Calculated properties

Crystal  Symmetry  System  Method  Remark  Result
an extra La atom in amorphous HfSiO4  -  charge +1, Fermi level at mid-gap, mean over cells' lowest sites  r2SCAN+rVV10 on r2SCAN geometries  not checked against measurements; a learned potential made the glass; charge or spin leaves the guest in some cells  E_sol (ref. bulk La) -3.48 eV; insertion energy relative to an isolated La atom -7.70 eV
divanadium nitride  P3̄1m, #162  B in an interstitial position, lowest-energy site, α-rhombohedral B reference  RPBE on rescaled r2SCAN geometries  not checked against measurements; the lowest interstitial has a host atom off its site, which may take a high barrier to reach; in the undisturbed crystal it would dissolve less, bind to vacancies more strongly and perhaps move faster  solution energy without ZPE correction 0.62 eV